First-principles data

Q: What does DFT (r2SCAN) give for a freestanding 0.94-nm-diameter nanowire oriented along the [001] direction of Al3Hf (I4/mmm) (D022, Al27Hf9 per repeat unit, i.e. 36 atoms) (remark: partly reconstructed from the ideal cut; a lower structure may have been missed)?
A: The average bond length change upon relaxation from the ideal cut is 5.5 % and the greatest width of the nanowire between atomic centres is 8.4 Å.